DFT results

a-HfO$_2$ surface with an areal OH density of 6.7 × 10¹⁴ cm⁻², reaction O-H* + Si2Cl6 → O-Si(SiCl3)Cl2* + HCl (first ligand exchange; SiCl3 = trichlorosilyl), periodic cell with a 1.19 nm² cross section / rev-vdW-DF2//r2SCAN+rVV10 (remark: r2SCAN+rVV10 missed its lab check on barriers; a lower path may exist; one patch of a glass that a learned potential made; other bonds change too; the saddle covers only part of the step) / E$_a$ (from the adsorbed state) 0.65 eV / transition-state energy relative to the separated reactants -0.84 eV / E$_b$,rev from an intermediate state 0.12 eV / effective barrier with desorption included (largest climb from any state to a later one along the reaction path) 0.72 eV
second transition state in the aqueous cleavage of the Si-C bond of SiF3-C6H5 (a cluster model of a low-k film, as made or after a plasma) by acid hydrolysis with H3O⁺, 3 further explicit waters, etchant at 1 mol/L, associative path; at this point: Si-C breaks and 2 H transfers / ωB97M-V/SMD//B3LYP-D4 / bond order (Wiberg) of the Si–C linkage to the departing fragment 0.58 / q$_{IAO}$(central Si) 1.96 e / IAO partial charge of the leaving carbon atom -0.55 e
initially clean Si(111)-(2×2) adatom–rest-atom surface after adsorption of 11.7 Br atoms per nm², removal of one surface atom as SiBr2(g), lateral cell area of 1.53 nm² / rev-vdW-DF2//r2SCAN+rVV10 (remark: not checked against measurements; a rebuilt layer, which a real surface needn't reach; an upper bound; this coverage is unstable against its neighbours, or a lower structure was missed) / minimum removal energy over the sites sampled, any ligands coming from the surface 0.84 eV
amorphous In-Ga-Zn oxide (In:Ga:Zn = 1:1:2), O atom (bonded to 2 In, 1 Ga and 1 Zn; 3.19 Å from the defect) at an O vacancy (charge 0; the missing O was bonded to 1 In and 2 Zn; nearest metals Zn at 1.6 Å, Zn at 1.6 Å, In at 2.1 Å, Zn at 2.8 Å and In at 3.0 Å) / LAK on r2SCAN geometries (remark: such values missed their lab check; a learned potential made the glass) / C_Q (e²qQ/h) of ¹⁷O 2.15 MHz